Computed values

We ran r²SCAN+rVV10 on an isolated Zr adatom at the A-type step (square microfacet) of Hf(0001) (remark: this method missed its lab check on barriers; the slab's magnetism may be an artefact) and found that its barrier to adatom hopping along the ascending step edge, on the lower terrace side is 0.581 eV, its E$_{hop}$ for descent over the step (from the upper edge) is 1.631 eV and its exchange barrier for interlayer transport down the step, measured from the upper-edge site is 0.682 eV. We ran PBEsol on a single Sn adatom at a B step (with a triangular microfacet) of Zn(0001) (remark: the same calculation in r2SCAN+rVV10 missed its lab check on barriers) and found that its barrier to adatom hopping along the ascending step edge, on the lower terrace side is 0.173 eV, its E$_{hop}$ for descent over the step (from the upper edge) is 0.770 eV and its exchange barrier for interlayer transport down the step, measured from the upper-edge site is 0.237 eV.